Gd₂IrHg in Fm-3m, (331) face / r2SCAN+rVV10 / work function φ 3.53 eV
NiAs-type scandium monotelluride, (10-12) face / r2SCAN / work function φ 3.15 eV
platinum(II) oxide in P4₂/mmc, (101) face / r2SCAN+rVV10 / work function φ 5.62 eV
ε-Fe₅Al₈, (100) face / r2SCAN / work function φ 4.06 eV
MnGa₂ in P-1, (1-11) face / r2SCAN / work function φ 4.19 eV
tetragonal dichromium boride, (332) face, no spin / r2SCAN / work function φ 4.69 eV; vs experiment: Cr2B (Fddd): work function 2.46 eV (extrapolated to 0 K from linear high-temperature dependence)
Ti₆O in P-31c, (2-1-12) face / r2SCAN / work function φ 3.99 eV
NiAs-type cobalt arsenide, (10-12) face / r2SCAN+rVV10 / work function φ 5.19 eV